Simulation summary

Within PBEsol, LaRhGe3 (I4mm) is found to have a volume of 19.4 Å^3/atom.
Within PBEsol, MgCd3Te4 (Amm2) is found to have a calculated energy band gap of 0.83 eV.